At the r²SCAN+SOC level, C3Ta2Ti2 (001) in C2/m (d_slab = 5.2 Å) shows an electron work function of 3.33 eV.
At the HSE03 level, HfSiTa in P4/mbm shows a D(E) averaged from about 0.4 eV below to about 0.4 eV above EF of 0.425 states/eV per atom.
According to MACE-MPA-0 (machine-learned potential), a neutral Si vacancy (V_Si) (next to 4 Si) in Ge3Si5 in P-4m2 (Ge-rich limit, 32-atom supercell) has a formation energy E_f of 2.70 eV.
At the vdW-DF-C09 level, Sb2Se4V in P-1 shows a D(E) averaged from about 0.4 eV below to about 0.4 eV above EF of 0.497 states/eV per atom, a spin polarization near EF of 72.53 % and a max. atomic spin moment ms of 2.599 μB.
At the HSE06 level, Mo10Ta2Ti3W in Pmmm shows a D(E) averaged from about 0.4 eV below to about 0.4 eV above EF of 0.714 states/eV per atom.
According to r2SCAN, Br substituting for C in tetragonal YC2 in I4/mmm (1 in 16) has a D(E) averaged from about 0.4 eV below to about 0.4 eV above EF of 0.243 states/eV per atom.
According to PET-OMAD-S+D3(BJ) (machine-learned potential), BaGaAlSe4 in P4/nbm has a G_VRH of 17.31 GPa, a Hill Young's modulus EH of 44.15 GPa, an elastic constant C11 of 54.53 GPa, an elastic constant C12 of 15.89 GPa, an elastic constant C13 of 19.56 GPa and an elastic constant C33 of 81.75 GPa.
According to r2SCAN, a neutral H interstitial (H_i) in Cd4SSeTe2 in P-4m2 (32-atom host supercell, chemical potentials taken from the elemental phases) has a formation energy E_f of 1.65 eV.
At the DD-RSH-CAM level, GeHf2O8Ti in P2/m shows a calculated widest band gap in the vicinity of the Fermi level of 5.112 eV and a calculated energy separation between the highest filled and lowest empty states of 5.112 eV.
According to PBEsol, AlGa2Ir3 in P4/mmm has a formation energy per atom of -0.57 eV atom⁻¹.
According to rMS-RPBEl, GeSi (001) in Pnnm (d_slab = 7.9 Å, hydrogen termination) has a calculated Eg (direct) of 1.490 eV.
At the r2SCAN level, Ni2Sc2Si in C2/c shows a D(E) averaged from about 0.2 eV below to about 0.2 eV above EF of 0.594 states/eV per atom.
According to PBEsol, a neutral Ga vacancy (V_Ga) (site 3 of 3) in Fe6Ga6Hf in Immm (26-atom host supercell, chemical potentials taken from the elemental phases) has a formation energy E_f of 2.84 eV.
At the rVV10 level, neutral interstitial Se (Se_i) in GeSSe9Sn4 in P1 (30-atom host supercell, chemical potentials taken from the elemental phases) (remark: doubtful) shows a formation energy E_f of 0.83 eV.
According to r²SCAN+D3(BJ), a nanosheet of NiTaTe2 in Pmna (1-layer) has a mean nearest-neighbor separation of 2.557 Å, a geometric thickness (center to center of the outermost atoms) of 4.660 Å, a unit-cell edge length a of 6.214 Å and a lattice parameter b of 7.875 Å.
At the HSE06 level, Ir3Zn7 (100) in C2/m (d_slab = 6.7 Å) (remark: doubtful: it includes the strain energy of another functional's geometry) shows a surface energy σ of 1.82 J/m2.
According to r2SCAN, AgAu3Ti2 in Imma has a formation energy per atom of -0.31 eV atom⁻¹.
According to PET-OMat-S (machine-learned potential), CrTi2Zn in P4/mmm has a lowest optical-branch frequency at the BZ center (negative for an imaginary mode) of 140.6 cm⁻¹.
According to r²SCAN+D3(BJ), a substitutional Sb impurity at the Te site (Sb_Te) (site 1 of 4) in In8SSe3Te4 in P3m1 (on 1 of 12 sublattice sites) has a unit-cell edge length a of 4.165 Å, a cell length c of 34.12 Å, a mean distance between the dopant and its 3 nearest neighbours of 2.782 Å and a volumetric strain based on volume per atom of -0.533 %.
At the r2SCAN level, a neutral O interstitial (O_i) in CMoNTa in P-3m1 (supercell size: 32 atoms) shows a maximum change in position of a host atom of 0.560 Å.
At the r2SCAN level, LaSnZr2 (001) in Cmcm (d_slab = 4.4 Å) (remark: doubtful: it includes the strain energy of another functional's geometry) shows a surface energy σ of 1.29 J/m2.
According to HSE06, scheelite strontium tungsten oxide (101) in I4_1/a (d_slab = 9.8 Å) has an ionization potential (IP) of 6.92 eV.
At the PET-OMAD-S+D3(BJ) (machine-learned potential) level, ScPS4 (scandium thiophosphate) in P-1 shows a formation energy per atom of -1.09 eV atom⁻¹.
According to GFN1-xTB (tight binding), a neutral Ge antisite on the Si site (Ge_Si) (site 1 of 8) in Ge5Si8Sn in R3m (supercell size: 42 atoms) has a D(E) averaged from about 0.4 eV below to about 0.4 eV above EF of 0.103 states/eV per atom.